Crystal, Space group, Case, experiment, Functional, Remark, Average electron effective mass [m0]
Ca3Sc3Sn2TaO14, P321, at 12 GPa, -, GGA-PBEsol, -, 0.57
VKCl6, F-43m, +2% [111] uniaxial strain, -, HSE, doubtful, 2.29
C10H22Cl4Se2Sn, C2/c, at a pressure of 0.5 GPa, -, HSE06+D3, doubtful, 5.64
CdCuNaS2, P3m1, at a pressure of 3 GPa, -, TASK, -, 0.27
rock-salt CaO, Fm-3m, -3.6% biaxial strain in the (110) plane, "unstrained CaO (phase not stated): electron mass = 0.5 m_e (700 K, Hall mobility)", GGA-PBEsol, -, 0.53
HgZn4Te5, R3m, "+2% uniaxial strain along [0001], other dimensions held", -, r²SCAN, -, 0.08
montroydite (HgO), Pnma, -, -, v2-sregTM, -, 1.23
ordered Sc0.6Ga0.4N, I-4m2, -1.2% biaxial strain parallel to (001), -, GGA-PBEsol, -, 0.84
Cu3AgNb4O12, P1, at 7.5 GPa, -, r²SCAN, -, 0.98
GaAl3S4F4, P3m1, -, -, GAM, -, 0.40
Sn3Ge5Se8, P1, -, -, rev-vdW-DF2, -, 0.24
GaTlLi2Se4, I-42m, -, -, GGA-PBEsol, -, 0.13
Al5Sb3Se3, Pmm2, -, -, r²SCAN, -, 0.25
MoWS3Se, -, "free-standing 2D crystal, uniaxially strained in-plane by -1%, normal to a shortest lattice vector", -, GGA-PBEsol, doubtful, 0.48
CrLi2Br4, C2/m, +0.8% biaxial strain parallel to (010), -, HSE, -, 1.67
CNH6F, R3m, -, -, r²SCAN, -, 0.92